Computed values

Compound	System	Functional	Remark	C_Q (e²qQ/h) of ⁶⁷Zn [MHz]
a-InGaZnO4 model prepared by cooling at 270 K/ps	Zn atom (bonded to 4 O; 2.52 Å from the defect) at interstitial H (charge -1; as H on metal; nearest metals Zn at 1.7 Å, Zn at 1.7 Å, Zn at 2.4 Å, Zn at 2.5 Å and Zn at 3.0 Å)	LAK on r2SCAN geometries	such values missed their lab check; a learned potential made the glass; usually not the lowest form at this charge	18.6